1. Ag(111) slab, initially bare, with I surface coverage of 10.4 atoms per square nanometre, 0.86 nm² cell: r2SCAN+rVV10 (remark: a rebuilt layer, which a real surface needn't reach; from a provisional projection) mean ICOHP in the starting surface of the silver–silver back bonds that remain intact, surface Ag subsequently bonded to 1 added I -0.61 eV, final-state average ICOHP of the unbroken back bonds to Ag of surface Ag atoms having 1 added I neighbours -0.62 eV